Computed values

Si on C's site near the interface of SiO2 on 4H-SiC(1-100) (5.6 Å into the 4H-SiC from interface 2, at a site bonded to 4 Si) was studied in DFT-r2SCAN (remark: one site in one model; shallow levels aren't counted), where its trap charge state in equilibrium with E_F at E_v of 4H-SiC equals 1 e and its stable charge q for a Fermi energy at the 4H-SiC conduction-band edge equals 0.00 e.